crystal & space group & method & remark & electron effective mass [m_e] \\
\hline
orthorhombic HfSiTe$_4$ & #36 & PBE+D3(BJ) & doubtful: the gap is so narrow that the bands may be inverted & 0.31 \\
monoclinic ordered MgSi$_{0.5}$Ge$_{0.5}$O$_3$ & #8 & TPSS & - & 0.40 \\